{"formula": "amorphous Si41B34Ca25 oxide", "xc": "r2SCAN+rVV10", "remark": "a learned potential made the glass", "longitudinal speed of sound [km/s]": 5.23, "transverse speed of sound [km/s]": 2.95}
{"formula": "a-SiBAlOx (Si:B:Al = 37:35:28)", "xc": "r2SCAN+rVV10", "remark": "a learned potential made the glass", "longitudinal speed of sound [km/s]": 5.28, "transverse speed of sound [km/s]": 3.11}
{"formula": "amorphous Si50B44P6 oxide", "xc": "r2SCAN+rVV10", "remark": "a learned potential made the glass", "longitudinal speed of sound [km/s]": 4.71, "transverse speed of sound [km/s]": 2.83}
{"formula": "a-BaBSiOx (Ba:B:Si = 40:34:26)", "xc": "r2SCAN+rVV10", "remark": "a learned potential made the glass", "longitudinal speed of sound [km/s]": 4.07, "transverse speed of sound [km/s]": 2.08}
{"formula": "a-SiAlBMgOx (Si:Al:B:Mg = 42:31:16:11)", "xc": "r2SCAN+rVV10", "remark": "a learned potential made the glass", "longitudinal speed of sound [km/s]": 6.22, "transverse speed of sound [km/s]": 3.65}
{"formula": "a-Al-Si-B-O-N (cation ratio Al:Si:B = 80:12:8, N/(N+O) = 0.27)", "xc": "r2SCAN+rVV10", "remark": "a learned potential made the glass", "longitudinal speed of sound [km/s]": 8.31, "transverse speed of sound [km/s]": 4.59}
{"formula": "a-Si-Al-B-Sr-O-N (cation ratio Si:Al:B:Sr = 58:15:14:13, N/(N+O) = 0.5)", "xc": "r2SCAN+rVV10", "remark": "a learned potential made the glass", "longitudinal speed of sound [km/s]": 7.06, "transverse speed of sound [km/s]": 4.00}
{"formula": "a-SiBAlCaOx (Si:B:Al:Ca = 67:19:8:6)", "xc": "r2SCAN+rVV10", "remark": "a learned potential made the glass", "longitudinal speed of sound [km/s]": 5.69, "transverse speed of sound [km/s]": 3.35}